Calculated properties

## Fr2NaSbCl6 [Fm-3m]
r2SCAN results
electronic permittivity by r2SCAN: 3.12